SevenNet-l3i5 (machine-learned potential) run on Mg2Ti3O8 (P63mc), +1.5% uniaxial strain along [0001], other dimensions held finished: strain energy Es = 1.242 meV/atom, σ (uniaxial, tension positive) = 2.361 GPa
DFT-PBEsol run on RbAlO2 (Fd-3m), +0.8% biaxial strain in the (111) plane finished: strain energy Es = 1.273 meV/atom, mean in-plane stress σ∥ (positive = tensile) = 1.694 GPa